DFT results

crystal	case	functional	remark	standard Gibbs energy difference (products − reactants) at 25 °C [kJ mol⁻¹]
the aqueous conversion of [Co(C4H3O6)(H2O)3]⁻ (octahedral, quartet, ligand bound by 1 alcohol O, 1 alcohol OH and 1 carboxyl O, protonated at coordinated alcohol O) to [Co(C4H3O6)(H2O)4]⁻ (octahedral, quartet, ligand bound by 1 alcohol O and 1 alcohol OH, protonated at coordinated alcohol O)	balanced by liquid water; ligand, in any protonation state: L-tartrate	r2SCAN-D4/SMD//B3LYP-D4 with no outer waters	not checked against measurements	11.0
aqueous conversion of [TaOF3(OH)(H2O)]⁻ (distorted octahedral, singlet) to [TaOF3(OH)]⁻ (square pyramidal, singlet)	liquid water as the balancing species	r2SCAN-D4/SMD//B3LYP-D4 with no outer waters	not checked against measurements	14.3
aqueous conversion of [RuO(O2)(OH)2(H2O)] (trigonal bipyramidal, triplet, ligand bound by 1 O) to [RuO(HO2)(OH)3] (trigonal bipyramidal, singlet, ligand bound by 1 O, protonated at O)	balanced by liquid water; ligand, in any protonation state: peroxide	r2SCAN-D4/SMD//B3LYP-D4 with no outer waters	not checked against measurements; a ligand is largely a radical, so the oxidation state is only formal	-37.5
aqueous conversion of [Y(HO2)2(OH)(H2O)3] (dodecahedral, singlet, ligand bound by 2 O and 2 OH, protonated at coordinated O ×2) to [Y(HO2)2(OH)(H2O)5] (capped square antiprismatic, singlet, ligand bound by 2 O and 1 OH, protonated at O and coordinated O)	balanced by liquid water; ligand, in any protonation state: peroxide	ωB97M-V/SMD//B3LYP-D4 with 12 explicit outer waters and a learned potential's vibrations	not checked against measurements; unsure by about 10 kJ/mol	37.0
the aqueous conversion of [Fe(C6H5O7)(OH)(H2O)2]⁻ (octahedral, sextet, ligand bound by 1 alcohol O and 2 carboxyl O, protonated at carboxyl O) to [Fe(C6H5O7)(OH)(H2O)]⁻ (trigonal bipyramidal, sextet, ligand bound by 1 alcohol O and 2 carboxyl O, protonated at carboxyl O)	balanced by liquid water; ligand, in any protonation state: citrate	r2SCAN-D4/SMD//B3LYP-D4 with no outer waters	not checked against measurements	6.7
aqueous conversion of [Sn(NH3)(OH)(H2O)3]⁺ (roughly square pyramidal, singlet) to [Sn(NH3)(OH)(H2O)]⁺ (trigonal pyramidal, singlet)	liquid water as the balancing species	PBE0-D3(BJ)/SMD//B3LYP-D4 with no outer waters	not checked against measurements	-12.9
the aqueous conversion of [Zn(C2H7NO)(OH)(H2O)]⁺ (tetrahedral, singlet, ligand bound by 1 alcohol OH and 1 amine N, protonated at coordinated alcohol O) to [Zn(C2H7NO)(OH)(H2O)4]⁺ (octahedral, singlet, ligand bound by 1 amine N, protonated at alcohol O)	balanced by liquid water; ligand, in any protonation state: ethanolamine	ωB97M-V/SMD//B3LYP-D4 with 12 explicit outer waters and a learned potential's vibrations	not checked against measurements; unsure by about 10 kJ/mol	0.0
aqueous conversion of [VOF(OH)(H2O)3]⁺ (distorted octahedral, singlet) to [VOF(OH)(H2O)2]⁺ (trigonal bipyramidal, singlet)	liquid water as the balancing species	PBE0-D3(BJ)/SMD//B3LYP-D4 with no outer waters	not checked against measurements	7.5